First-principles data

formula & symmetry & method & real part ε$_1$ of the complex permittivity for 633 nm light & imaginary dielectric function ε$_2$(633 nm) \\
\hline
La3Rh2Cu2Ge2Si2 & Immm & r²SCAN & 2.1 & 14 \\
Sr3AlSi3 & C2/m & r²SCAN & 11 & 14 \\